DD-r²SCANH predicts that BiSbTe$_5$ (space group Cm, no. 8) has a calculated bandgap of 0.68 eV.
rSCAN predicts that BaHfAu2Ga2 (space group P-6m2) has a calculated bandgap of 0.00 eV.
WC gives GaNbF6 (space group Fm-3m) a calculated bandgap of 3.75 eV.
LDA predicts that Pb$_3$SnSe$_4$ (space group R-3m, no. 166) has a calculated bandgap of 0.00 eV.
GGA-PBEsol predicts that Sr$_4$ZnTl (space group P4/mmm, no. 123) has a calculated bandgap of 0.00 eV.
r²SCAN gives LuCuO$_2$ (space group R-3m, no. 166) a calculated bandgap of 2.75 eV.
r²SCAN gives In$_2$Ga$_2$As$_3$Sb (space group P3m1, no. 156) (at 0.5 GPa) a calculated bandgap of 0.00 eV.
PBE0 gives Mg$_2$STe (space group P3m1, no. 156) (at 4 GPa) a calculated bandgap of 3.17 eV.